DFT results

| compound | space group | theory | density of states within about 0.2 eV of the Fermi level [states/eV per atom] | mean Fermi velocity [10⁵ m/s] | spin polarisation near the Fermi level [%] | largest spin moment on one atom [μB] |
|---|---|---|---|---|---|---|
| TiAu2Zn | P4/mmm, tetragonal | r2SCAN-L | 0.543 | 5.595 | 32.80 | 0.795 |